First-principles data

- one zirconium atom incorporated on the silicon sublattice in the outermost plane of the silicon-terminated (111) face of NiSi2: rev-vdW-DF2 Zr height above the topmost atoms of the clean surface 0.44 Å, distance of Zr from the ideal lattice position 0.44 Å, shortest d(Zr–Ni) 2.52 Å, shortest d(Zr–Si) 2.88 Å, Bader charge on Zr 1.30 e, greatest distance moved by a host atom 0.06 Å
- one zirconium atom incorporated on the silicon sublattice in the outermost plane of the silicon-terminated (111) face of CoSi2: rev-vdW-DF2 Zr height above the topmost atoms of the clean surface 0.41 Å, distance of Zr from the ideal lattice position 0.41 Å, shortest d(Zr–Co) 2.46 Å, shortest d(Zr–Si) 2.86 Å, Bader charge on Zr 1.29 e, greatest distance moved by a host atom 0.02 Å
- Zr substituting for one Al atom at a depth of 4.7 Å in Al-terminated θ-CuAl2(001): rev-vdW-DF2 Zr height above the topmost atoms of the clean surface -4.68 Å, distance of Zr from the ideal lattice position 0.64 Å, shortest d(Zr–Cu) 2.83 Å, shortest d(Zr–Al) 2.84 Å, Bader charge on Zr 1.04 e, greatest distance moved by a host atom 0.77 Å
- single Zr-for-Ir substitution 2.3 Å under the mixed Al–Ir termination of IrAl(110): rev-vdW-DF2 Zr height above the topmost atoms of the clean surface -1.87 Å, distance of Zr from the ideal lattice position 0.47 Å, shortest d(Zr–Ir) 2.61 Å, shortest d(Zr–Al) 2.79 Å, Bader charge on Zr 1.34 e, greatest distance moved by a host atom 0.52 Å